Computed values

* one additional B atom incorporated in an amorphous Ta2N matrix, in one cell, at the most stable site, with nearby atoms Ta 2.30, Ta 2.40, Ta 2.43, Ta 2.43, Ta 2.46, Ta 2.47, Ta 2.48, Ta 2.83 Å away, without zero-point energy: DFT-r2SCAN (remark: not checked against measurements; a most stable site has a host atom moved to another place, and a lower one may have been missed; a learned potential made the glass) solution energy at the most stable site (per atom, from α-rhombohedral B) -1.28 eV
* an extra Ar atom in amorphous TaN, in one cell, at the most stable site, with nearby atoms N 2.69, N 2.74, N 2.74, N 2.75, N 2.78, N 2.80, Ta 2.93, Ta 2.94, Ta 2.98, N 3.09, Ta 3.09, Ta 3.10, Ta 3.13, Ta 3.35, Ta 3.36, Ta 3.42 Å away, without zero-point energy: PBEsol on rescaled r2SCAN geometries (remark: not checked against measurements; a most stable site has a host atom moved to another place, and a lower one may have been missed; a learned potential made the glass) solution energy at the most stable site (per atom, from Ar gas) 3.82 eV
* one additional Cl atom incorporated in an amorphous Ti35Al15N50 matrix, in one cell, at the most stable site, with nearby atoms Al 2.30, Ti 2.59, Ti 2.60, Al 2.77 Å away, without zero-point energy: PBEsol on rescaled r2SCAN geometries (remark: not checked against measurements; a site's energy may be too low, if the glass itself settled; a cell of the glass isn't fully settled; a most stable site has a host atom moved to another place, and a lower one may have been missed; a learned potential made the glass) solution energy at the most stable site (per atom, from Cl2 gas) -2.36 eV
* one additional He atom incorporated in an amorphous WN matrix, in one cell, at the most stable site, with nearby atoms N 2.18, N 2.20, N 2.40, W 2.68, W 2.81, W 2.93, W 3.00, W 3.01, W 3.07, W 3.10, W 3.28, W 3.40 Å away, without zero-point energy: DFT-r2SCAN (remark: not checked against measurements; a learned potential made the glass) solution energy at the most stable site (per atom, from He gas) 0.85 eV
* one additional Cl atom incorporated in an amorphous W4N matrix, avg. over cells, w/o ZPE: RPBE on rescaled r2SCAN geometries (remark: not checked against measurements; a most stable site has a host atom moved to another place, and a lower one may have been missed; a learned potential made the glass) solution energy at the most stable site (per atom, from Cl2 gas) 1.24 eV